Crystal; System; Method; Remark; Result
amorphous Si3N4 surface with 4.3 NH2 nm⁻² and 4.3 NH nm⁻²; "reaction N-H* + Ru(PhEt)(Et-chd) → N-Ru(Et-chd)(PhEt·H)* (Ru(PhEt)(Et-chd) = (1-ethyl-1,4-cyclohexadiene)(ethylbenzene)ruthenium) at a full inhibitor layer of acetic acid (bound by AcOH + NH2* → C2H3O2* + NH3; 4.3 per nm²), 1.16 nm² of surface per supercell"; rev-vdW-DF2//r2SCAN+rVV10; "not checked against measurements; its edge-sharing tetrahedra may be unusually reactive; one patch of a glass that a learned potential made; the slab has a lower form"; "transition-state energy (relative to the separated reactants) 2.54 eV; shift of the transition-state energy by the inhibitor (inhibited less uninhibited surface, each at its best site) 1.49 eV; reaction energy (from the separated reactants to the adsorbed products) 2.15 eV"
amorphous SiO2 with 4.1 OH/nm²; "reaction O-H* + Ru(dmpd)2 → O-Ru(dmpd)* + Hdmpd (Ru(dmpd)2 = bis(2,4-dimethylpentadienyl)ruthenium) at a full inhibitor layer of (dimethylamino)trimethylsilane (bound by SiMe3(NMe2) + H* → SiC3H9* + C2H7N; 2.8 per nm²), 1.45 nm² of surface per supercell"; rev-vdW-DF2//r2SCAN+rVV10; "not checked against measurements; from a constrained structure, not a true saddle; one patch of a glass that a learned potential made; the slab has a lower form"; "transition-state energy (relative to the separated reactants) 2.89 eV; activation barrier (from the adsorbed state) 3.41 eV; shift of the transition-state energy by the inhibitor (inhibited less uninhibited surface, each at its best site) 2.71 eV"
bare Ru(0001) slab; "reaction Hf(NMe2)4 → Hf(NMe2)3* + NMe2* (Hf(NMe2)4 = tetrakis(dimethylamido)hafnium) at a full inhibitor layer of acetic acid (bound by AcOH → C2H3O2* + ½ H2; 7.6 per nm²), less one molecule per cell,, 1.57 nm² of surface per supercell"; optB88-vdW//r2SCAN+rVV10; "not checked against measurements; a surface atom is drawn up, over an unknown barrier; from a constrained structure, not a true saddle"; "transition-state energy (relative to the separated reactants) 4.22 eV; activation barrier (from the adsorbed state) 5.01 eV; shift of the transition-state energy by the inhibitor (inhibited less uninhibited surface, each at its best site) 6.78 eV"
amorphous Al2O3 with 7.2 OH/nm²; "reaction [C4H10O3P]* + Mo(CO)6 → [C4H10O3P]Mo(CO)5* + CO at a full inhibitor layer of butylphosphonic acid (bound by BuPO3H2 + OH* → PC4H10O3* + H2O; 5.4 per nm²), 1.11 nm² of surface per supercell"; HSE06-D3(BJ)//r2SCAN+rVV10; "not checked against measurements; a higher saddle may lie on the way; from a constrained structure, not a true saddle; one patch of a glass that a learned potential made; the constraint may raise the top; the reference layer relaxed to a lower form; the slab has a lower form"; "transition-state energy (relative to the separated reactants) 2.03 eV; activation barrier (from the adsorbed state) 2.52 eV"